{"formula": "NiSc4N3", "sg": "Cmcm", "xc": "phonons alone in r2SCAN, at 300 K", "mean free path of electrons at 300 K in r2SCAN, with any correction for spin-orbit coupling [nm]": 13.1, "phonon-limited resistivity at 300 K in r2SCAN, with any correction for spin-orbit coupling [μΩ cm]": 25.44}
{"formula": "Y3InN", "sg": "Pm-3m", "xc": "phonons alone in r2SCAN, at 300 K", "mean free path of electrons at 300 K in r2SCAN, with any correction for spin-orbit coupling [nm]": 9.8, "phonon-limited resistivity at 300 K in r2SCAN, with any correction for spin-orbit coupling [μΩ cm]": 24.85}
{"formula": "HfNbC", "sg": "Pmn21", "xc": "the Boltzmann equation for a metal (on r2SCAN's electron-phonon coupling, with PBEsol's spin-orbit correction)", "mean free path of electrons at 300 K in r2SCAN, with any correction for spin-orbit coupling [nm]": 6.3, "phonon-limited resistivity at 300 K [μΩ cm]": 30.46, "resistivity at 300 K of a square wire 8 nm wide in r2SCAN, with any correction for spin-orbit coupling [μΩ cm]": 24.6, "Drude lifetime of the electrons at 300 K in r2SCAN, with any correction for spin-orbit coupling [fs]": 12.5, "ratio of the highest to the lowest resistivity by direction in r2SCAN, with any correction for spin-orbit coupling": 3.53, "phonon-limited resistivity at 300 K along the best direction in r2SCAN, with any correction for spin-orbit coupling [μΩ cm]": 16.26}
{"formula": "Pd6Ag5Zn", "sg": "Immm", "xc": "phonons alone in r2SCAN, at 300 K", "mean free path of electrons at 300 K in r2SCAN, with any correction for spin-orbit coupling [nm]": 59.5, "phonon-limited resistivity at 300 K in r2SCAN, with any correction for spin-orbit coupling [μΩ cm]": 2.63}
{"formula": "LiPd2Be15", "sg": "P3m1", "xc": "phonons alone in r2SCAN, at 300 K", "mean free path of electrons at 300 K in r2SCAN, with any correction for spin-orbit coupling [nm]": 18.0, "phonon-limited resistivity at 300 K [μΩ cm]": 15.24}
{"formula": "Ni2AlSi3", "sg": "R3m", "xc": "phonons alone in r2SCAN, at 300 K", "mean free path of electrons at 300 K in r2SCAN, with any correction for spin-orbit coupling [nm]": 28.8, "phonon-limited resistivity at 300 K [μΩ cm]": 5.60}
{"formula": "Sr2N", "sg": "P-3m1", "xc": "phonons alone in r2SCAN, at 300 K", "mean free path of electrons at 300 K in r2SCAN, with any correction for spin-orbit coupling [nm]": 49.6, "phonon-limited resistivity at 300 K in r2SCAN, with any correction for spin-orbit coupling [μΩ cm]": 7.64}
{"formula": "Ca2YCu2Si2S", "sg": "R-3m", "xc": "phonons alone in r2SCAN, at 300 K", "mean free path of electrons at 300 K in r2SCAN, with any correction for spin-orbit coupling [nm]": 10.8, "phonon-limited resistivity at 300 K in r2SCAN, with any correction for spin-orbit coupling [μΩ cm]": 25.43}
{"formula": "Sc3Sb2Te", "sg": "Immm", "xc": "the Boltzmann equation for a metal (on r2SCAN's electron-phonon coupling, with PBEsol's spin-orbit correction)", "mean free path of electrons at 300 K in r2SCAN, with any correction for spin-orbit coupling [nm]": 10.6, "phonon-limited resistivity at 300 K in r2SCAN, with any correction for spin-orbit coupling [μΩ cm]": 21.04, "resistivity at 300 K of a square wire 8 nm wide in r2SCAN, with any correction for spin-orbit coupling [μΩ cm]": 34.4, "Drude lifetime of the electrons at 300 K in r2SCAN, with any correction for spin-orbit coupling [fs]": 17.3, "ratio of the highest to the lowest resistivity by direction": 1.06, "phonon-limited resistivity at 300 K along the best direction [μΩ cm]": 20.30}
{"formula": "Ti3SnO", "sg": "Cmcm", "xc": "the Boltzmann equation for a metal (on r2SCAN's electron-phonon coupling, with PBEsol's spin-orbit correction)", "mean free path of electrons at 300 K in r2SCAN, with any correction for spin-orbit coupling [nm]": 2.1, "phonon-limited resistivity at 300 K [μΩ cm]": 83.85, "resistivity at 300 K of a square wire 8 nm wide in r2SCAN, with any correction for spin-orbit coupling [μΩ cm]": 70.0, "Drude lifetime of the electrons at 300 K in r2SCAN, with any correction for spin-orbit coupling [fs]": 5.6, "ratio of the highest to the lowest resistivity by direction in r2SCAN, with any correction for spin-orbit coupling": 2.11, "phonon-limited resistivity at 300 K along the best direction in r2SCAN, with any correction for spin-orbit coupling [μΩ cm]": 60.71}
{"formula": "CoNiSi4", "sg": "R-3m", "xc": "phonons alone in r2SCAN, at 300 K", "mean free path of electrons at 300 K in r2SCAN, with any correction for spin-orbit coupling [nm]": 23.8, "phonon-limited resistivity at 300 K [μΩ cm]": 6.42}
{"formula": "InZr4N3", "sg": "P6_3/mmc", "xc": "phonons alone in r2SCAN, at 300 K", "mean free path of electrons at 300 K in r2SCAN, with any correction for spin-orbit coupling [nm]": 5.5, "phonon-limited resistivity at 300 K [μΩ cm]": 61.71}
{"formula": "ZrTaB4", "sg": "Immm", "xc": "the Boltzmann equation for a metal (on r2SCAN's electron-phonon coupling, with PBEsol's spin-orbit correction)", "mean free path of electrons at 300 K in r2SCAN, with any correction for spin-orbit coupling [nm]": 13.1, "phonon-limited resistivity at 300 K [μΩ cm]": 7.52, "resistivity at 300 K of a square wire 8 nm wide in r2SCAN, with any correction for spin-orbit coupling [μΩ cm]": 17.8, "Drude lifetime of the electrons at 300 K in r2SCAN, with any correction for spin-orbit coupling [fs]": 12.9, "ratio of the highest to the lowest resistivity by direction in r2SCAN, with any correction for spin-orbit coupling": 1.20, "phonon-limited resistivity at 300 K along the best direction in r2SCAN, with any correction for spin-orbit coupling [μΩ cm]": 6.85}
{"formula": "ScZr4Os5", "sg": "C2/m", "xc": "the Boltzmann equation for a metal (on r2SCAN's electron-phonon coupling, with PBEsol's spin-orbit correction)", "mean free path of electrons at 300 K in r2SCAN, with any correction for spin-orbit coupling [nm]": 59.4, "phonon-limited resistivity at 300 K in r2SCAN, with any correction for spin-orbit coupling [μΩ cm]": 3.41, "resistivity at 300 K of a square wire 8 nm wide in r2SCAN, with any correction for spin-orbit coupling [μΩ cm]": 25.5, "Drude lifetime of the electrons at 300 K [fs]": 63.1, "ratio of the highest to the lowest resistivity by direction in r2SCAN, with any correction for spin-orbit coupling": 1.07, "phonon-limited resistivity at 300 K along the best direction in r2SCAN, with any correction for spin-orbit coupling [μΩ cm]": 3.27}
{"formula": "t-PtBi2", "xc": "the Boltzmann equation for a metal (on r2SCAN's electron-phonon coupling, with PBEsol's spin-orbit correction)", "mean free path of electrons at 300 K in r2SCAN, with any correction for spin-orbit coupling [nm]": 7.0, "phonon-limited resistivity at 300 K in r2SCAN, with any correction for spin-orbit coupling [μΩ cm]": 74.30, "resistivity at 300 K of a square wire 8 nm wide in r2SCAN, with any correction for spin-orbit coupling [μΩ cm]": 83.2, "Drude lifetime of the electrons at 300 K in r2SCAN, with any correction for spin-orbit coupling [fs]": 11.3, "ratio of the highest to the lowest resistivity by direction": 1.47, "phonon-limited resistivity at 300 K along the best direction [μΩ cm]": 58.35}
{"formula": "Fe4AlSi3", "sg": "P4/mmm", "xc": "phonons alone in r2SCAN, at 300 K", "mean free path of electrons at 300 K in r2SCAN, with any correction for spin-orbit coupling [nm]": 41.6, "phonon-limited resistivity at 300 K [μΩ cm]": 4.19}
{"formula": "Sc2TiN3", "sg": "I4/mmm", "xc": "phonons alone in r2SCAN, at 300 K", "mean free path of electrons at 300 K in r2SCAN, with any correction for spin-orbit coupling [nm]": 8.4, "phonon-limited resistivity at 300 K in r2SCAN, with any correction for spin-orbit coupling [μΩ cm]": 18.55}
{"formula": "ScGeO", "sg": "P4/nmm", "xc": "phonons alone in r2SCAN, at 300 K", "mean free path of electrons at 300 K in r2SCAN, with any correction for spin-orbit coupling [nm]": 11.1, "phonon-limited resistivity at 300 K in r2SCAN, with any correction for spin-orbit coupling [μΩ cm]": 12.82}
{"formula": "CaLa2Si2S2", "sg": "R-3m", "xc": "phonons alone in r2SCAN, at 300 K", "mean free path of electrons at 300 K in r2SCAN, with any correction for spin-orbit coupling [nm]": 9.8, "phonon-limited resistivity at 300 K in r2SCAN, with any correction for spin-orbit coupling [μΩ cm]": 30.68}
{"formula": "Pd3S8", "sg": "R-3", "xc": "phonons alone in r2SCAN, at 300 K", "mean free path of electrons at 300 K in r2SCAN, with any correction for spin-orbit coupling [nm]": 4.9, "phonon-limited resistivity at 300 K in r2SCAN, with any correction for spin-orbit coupling [μΩ cm]": 42.71}
{"formula": "Ta3B2", "sg": "P4/mbm", "xc": "the Boltzmann equation for a metal (on r2SCAN's electron-phonon coupling, with PBEsol's spin-orbit correction)", "mean free path of electrons at 300 K in r2SCAN, with any correction for spin-orbit coupling [nm]": 16.9, "phonon-limited resistivity at 300 K [μΩ cm]": 9.81, "resistivity at 300 K of a square wire 8 nm wide in r2SCAN, with any correction for spin-orbit coupling [μΩ cm]": 20.5, "Drude lifetime of the electrons at 300 K in r2SCAN, with any correction for spin-orbit coupling [fs]": 23.8, "ratio of the highest to the lowest resistivity by direction in r2SCAN, with any correction for spin-orbit coupling": 1.77, "phonon-limited resistivity at 300 K along the best direction in r2SCAN, with any correction for spin-orbit coupling [μΩ cm]": 6.98}
{"formula": "rock-salt TiN", "xc": "phonons alone in r2SCAN, at 300 K", "mean free path of electrons at 300 K in r2SCAN, with any correction for spin-orbit coupling [nm]": 3.8, "phonon-limited resistivity at 300 K [μΩ cm]": 16.48, "lab value": "resistivity 21.7 μΩ cm (face-centred cubic)"}
{"formula": "CoNi2Ga2Ge", "sg": "Cmmm", "xc": "phonons alone in r2SCAN, at 300 K", "mean free path of electrons at 300 K in r2SCAN, with any correction for spin-orbit coupling [nm]": 16.5, "phonon-limited resistivity at 300 K in r2SCAN, with any correction for spin-orbit coupling [μΩ cm]": 8.94}
{"formula": "V2WRe", "sg": "P4/mmm", "xc": "the Boltzmann equation for a metal (on r2SCAN's electron-phonon coupling, with PBEsol's spin-orbit correction)", "mean free path of electrons at 300 K in r2SCAN, with any correction for spin-orbit coupling [nm]": 19.8, "phonon-limited resistivity at 300 K [μΩ cm]": 5.09, "resistivity at 300 K of a square wire 8 nm wide in r2SCAN, with any correction for spin-orbit coupling [μΩ cm]": 18.8, "Drude lifetime of the electrons at 300 K in r2SCAN, with any correction for spin-orbit coupling [fs]": 22.4, "ratio of the highest to the lowest resistivity by direction in r2SCAN, with any correction for spin-orbit coupling": 1.03, "phonon-limited resistivity at 300 K along the best direction in r2SCAN, with any correction for spin-orbit coupling [μΩ cm]": 5.03}